* aqueous [Rh(OH)2(H2O)4]⁺, octahedral, singlet: ωB97M-V/SMD//B3LYP-D4 with no outer waters WBO(Rh–OH) 0.58, lowest Rh–OH2 Wiberg bond index 0.23, largest Wiberg index between rhodium and any aqua ligand 0.34